r²SCAN+rVV10 run on amorphous InGaZnO4 with 6.9 OH/nm², band of the O-H stretch of OH bonded to two Zn (the lower in wavenumber of 2 such; one mode per cell), simulation cell of 1.2 nm² (remark: such values missed their lab check in r2SCAN+rVV10; one small patch, and a learned potential made the glass) finished: harmonic vibrational frequency = 3763 cm-1, fundamental frequency in the Morse oscillator model = 3574 cm-1, harmonic freq. (deuterated, H → D) = 2740 cm-1